amorphous In-Ga-Zn oxide (In:Ga:Zn = 1:1:2), O atom (bonded to 2 Ga and 1 Zn; 2.03 Å from the defect) at an O vacancy holding one H (charge -1; as H on metal; the missing O was bonded to 2 Ga and 1 Zn; nearest metals In at 1.8 Å, Zn at 2.1 Å, Ga at 2.7 Å, In at 3.0 Å and Ga at 3.1 Å); LAK on r2SCAN geometries (remark: such values missed their lab check; a learned potential made the glass; it may ionize in a larger cell; metals trap two of the electrons, and in HSE06 such forms are almost never as stable as charge +1); quadrupole coupling C_Q of ¹⁷O 3.85 MHz